Computed values

We ran DFT-r2SCAN on In1 Ni2 Y6 [Immm, No. 71] and found that its bulk modulus is 59 GPa.

We ran DFT-r2SCAN on Pd1 Zn1 Zr4 [P4/mmm, No. 123] and found that its bulk modulus is 115 GPa.

We ran DFT-r2SCAN on HfS [I41md] and found that its bulk modulus is 161 GPa.

When Eu1 Ni5 P3 [Cmcm, No. 63] is calculated with DFT-r2SCAN, the bulk modulus is 164 GPa.

We ran DFT-r2SCAN on Co1 Sc2 [I4/mmm, No. 139] and found that its bulk modulus is 76 GPa.

We ran DFT-r2SCAN on A-type Dy₂O₃ and found that its bulk modulus is 158 GPa. In experiments on Dy2O3 (Mn2O3 type, Ia-3), the bulk modulus is 149.51 GPa (polycrystal, 298 K, isothermal, resonance).

We ran DFT-r2SCAN on Ba2 Mg3 Sr1 [P4/mmm, No. 123] and found that its bulk modulus is 18 GPa.

We ran DFT-r2SCAN on Mn4 Ni5 Zn1 [P4/mmm, No. 123] and found that its bulk modulus is 155 GPa.

When Sc1 Zr5 [Amm2, No. 38] is calculated with DFT-r2SCAN, the bulk modulus is 87 GPa.

We ran r2SCAN+rVV10 on Cl2 Cs3 F5 Hg2 [I4/mmm, No. 139] and found that its bulk modulus is 34 GPa.

When Ba3Fe3N5 [P-1] is calculated with DFT-r2SCAN, the bulk modulus is 76 GPa.

When F4 Fe1 Mn1 [P2₁/c, No. 14] is calculated with r2SCAN+U, the bulk modulus is 100 GPa.

When Ag1 Al1 Cr4 S8 [F4̄3m, No. 216] is calculated with DFT-r2SCAN, the bulk modulus is 92 GPa.

When Cl3 Ti1 [C2/m, No. 12] is calculated with r2SCAN+U+rVV10, the bulk modulus is 17 GPa.

When Si1 Te3 Y4 [Cmmm, No. 65] is calculated with r2SCAN+rVV10, the bulk modulus is 66 GPa.

When Cu1 S8 Ta4 [F4̄3m, No. 216] is calculated with DFT-r2SCAN, the bulk modulus is 96 GPa.

We ran DFT-r2SCAN on Y5Sn2Ge2 [Cmce] and found that its bulk modulus is 64 GPa.

When Br3 Ga1 Li1 [P2₁/m, No. 11] is calculated with r2SCAN+rVV10, the bulk modulus is 18 GPa.

We ran DFT-r2SCAN on O6 W1 Y2 [P2₁2₁2₁, No. 19] and found that its bulk modulus is 148 GPa.

When vacancy-ordered double perovskite Cs₂WCl₆ [Fm3̄m, No. 225] is calculated with r2SCAN+U+rVV10, the bulk modulus is 16 GPa.

We ran r2SCAN+rVV10 on Ba4 Cu1 In1 S6 [P2₁/c, No. 14] and found that its bulk modulus is 39 GPa.

We ran DFT-r2SCAN on Ir3 Mn1 Si4 Y2 [P4̄m2, No. 115] and found that its bulk modulus is 162 GPa.

We ran DFT-r2SCAN on As4 Ca3 Cu2 Zn2 [P3̄m1, No. 164] and found that its bulk modulus is 68 GPa.

When Ag3 Ti2 [P4/nmm, No. 129] is calculated with DFT-r2SCAN, the bulk modulus is 124 GPa.